Simulation summary

| Formula | Symmetry | Case | Method | Static dielectric constant used in AMSET | Effective polar optical phonon energy ħω_po [meV] |
|---|---|---|---|---|---|
| antiperovskite Sr3SbN | Pm-3m | temperature: 600, bands: hse06, carriers: holes, doping: 19 | phonons at Γ and the response to a field (r2SCAN+rVV10) | 27.4 | 32 |